Formula; System; Theory; Remark; d_min(H–O), q = +1 [Å]
alpha-niobium dioxide; hydrogen at an interstitial site (H(i)); DD-RSH-CAM; this charge state isn't settled; 0.96